compound, space group, system, measured, theory, remark, result
BeCd3S4, P-43m, -0.5% biaxial strain in the (001) plane, -, TASK, -, calculated band-gap energy 3.2 eV
K2SeCl4, I4/mmm, -, -, PBEsol, -, B_0 13 GPa
L21 FeCo2Si, -, uniaxial [001] strain of -3.6%, "unstrained FeCo2Si (full Heusler, Fm-3m): saturation moment per atom 1.48 μB", PBEsol, -, magnetic moment 1.3 μB per atom
KLi2F3, I4/mmm, -, -, PBEsol, without LO-TO splitting, highest Γ-point phonon frequency 481 cm-1